{"compound": "La8 Pb5 Sb1", "space_group": "I-4", "method": "r2SCAN+rVV10", "ρ_calc [g/cc]": 7.93, "energy above the convex hull of competing phases [meV/atom]": 4, "cohesive energy per atom [eV/atom]": 4.64, "electronic density of states at the Fermi level N(EF) [per eV per atom]": 0.83}
{"compound": "Ag2 Cd1 Ge1 O4", "space_group": "I-42m", "system": "face: (0 0 1)", "method": "a learned potential, on slabs that it relaxed and DFT didn't", "mean surface energy γ of the equilibrium morphology (slabs relaxed by ML force field, not by DFT) [J m⁻²]": 0.72, "Wulff area fraction of the main facet family from slabs relaxed with a machine-learning potential but not with DFT [%]": 46, "flatness of the equilibrium crystal shape from slabs relaxed with a machine-learning potential rather than DFT": 1, "elongation of the equilibrium crystal shape from slabs relaxed with a machine-learned potential rather than DFT": 1.31, "Wulff shape sphericity (MLIP-relaxed slabs, no DFT relaxation)": 0.88, "{001} contribution to the surface area of the equilibrium crystal shape (ECS), from slabs optimized with an ML potential rather than DFT [%]": 9}
{"compound": "Co4 Fe5 Si1", "space_group": "R-3m", "method": "r2SCAN", "mean atomic volume [Å³ per atom]": 11.2}
{"compound": "Hf1 N2 Y1", "space_group": "R-3m", "method": "r2SCAN", "compression modulus [GPa]": 223}